| Formula | Case | Functional | Remark | Result |
|---|---|---|---|---|
| α-Al2O3(0001), initially bare, with O replaced by 2 F at 0.7 per nm² | recoil ejection of F from the surface, kick along the outward normal to the F atom, which has 3 F-Al bonds to the surface and lies 2.33 Å below the highest atom, 1.37 nm² cell at 0 K | r²SCAN | - | ⟨d(F-Al)⟩ to the surface before the kick 1.94 Å; QTAIM charge of the kicked F atom prior to the kick -0.91 e; mean partial charge from Bader analysis on the aluminum attached to it before momentum transfer 2.50 e |
| amorphous ternary oxide containing indium and gallium in a mole ratio of 3 to 1 | In atom (bonded to 5 O and 1 H; to 6 O without the defect; 2.09 Å from the defect) at interstitial H (charge -1; as H on metal; nearest metals In at 1.7 Å, In at 2.1 Å, In at 2.9 Å, Ga at 3.0 Å and In at 3.6 Å) | r²SCAN | not checked against measurements; a learned potential made the glass; usually not the lowest form at this charge; includes a lasting rearrangement of the glass; without the cell's charged background, about 0.2 eV higher per unit of positive charge; with the core hole its sign may differ | initial-state In 1s core-level binding energy shift relative to the In average in the defect-free film -0.07 eV; initial-state In 1s core-level binding energy shift relative to the same atom in the defect-free structure 0.05 eV |